Simulation summary

Q: What does DFT (PBEsol) give for Pca2_1 HfO2:(Al,Sc) with 6.25% Al and 6.25% Sc on the cation sublattice and 3.12% charge-compensating V_O on the O sublattice (stress-free, one quasi-random Hf28Al2Sc2O62 cell, uniform polarization reversal with oxygen crossing the cation planes, through Pbcm) (remark: the same calculation in r2SCAN+rVV10 missed its lab check; real films switch at far lower fields)?
A: The ideal coercive field from the steepest point of the switching energy profile, forward is 17.4 MV/cm and the intrinsic coercive field from max. dE/dP along the path, backward switching is 15.8 MV/cm.

Q: What does r²SCAN+rVV10 give for HfO2:Ba (Pca2₁, 3.12% cation-site substitution, 1.56% of O sites vacant for charge balance) ((111) film at -3% biaxial strain, one quasi-random Hf31BaO63 cell, uniform polarization reversal through the tetragonal structure) (remark: this method missed its lab check; the tetragonal structure is no minimum here, so the path may pass by others; real films switch at far lower fields)?
A: The ideal coercive field from the steepest point of the switching energy profile, forward is 26.7 MV/cm and the intrinsic coercive field from max. dE/dP along the path, backward switching is 16.0 MV/cm.

Q: What does DFT (PBEsol) give for wurtzite Al0.67Sc0.33N doped with 16.7% B on the cation sites ((0001) film at -2% biaxial strain, one quasi-random Al24Sc16B8N48 cell, uniform polarization reversal through the layered hexagonal structure) (remark: the same calculation in r2SCAN+rVV10 missed its lab check; real films switch at far lower fields)?
A: The ideal coercive field from the steepest point of the switching energy profile, forward is 30.5 MV/cm and the intrinsic coercive field from max. dE/dP along the path, backward switching is 23.0 MV/cm.

Task: estimate the DFT (PBEsol) result for wurtzite Al0.75Sc0.25N with 4.17% Mg on the cation sublattice and 4.17% O on the anion sublattice (stress-free, one quasi-random Al34Sc12Mg2N46O2 cell, uniform polarization reversal through the layered hexagonal structure) (remark: the same calculation in r2SCAN+rVV10 missed its lab check; real films switch at far lower fields).
Answer: ideal coercive field from the steepest point of the switching energy profile, forward 12.5 MV/cm and intrinsic coercive field from max. dE/dP along the path, backward switching 12.1 MV/cm